{"compound": "amorphous InGaZnO4", "system": "O atom (bonded to 1 Ga and 2 Zn; to 1 In, 1 Ga and 2 Zn without the defect; 2.96 Å from the defect) at an O vacancy holding one H (charge +1; as H on metal; the missing O was bonded to 1 Ga and 2 Zn; nearest metals Ga at 1.7 Å, Zn at 2.2 Å, Zn at 2.3 Å, Ga at 3.2 Å and Ga at 3.4 Å)", "method": "HSE06 on r²SCAN geometries", "remark": "such values missed their lab check; a learned potential made the glass; the sign means little, as η is near 1", "¹⁷O quadrupole coupling C_Q (eQV_zz/h) [MHz]": 3.79}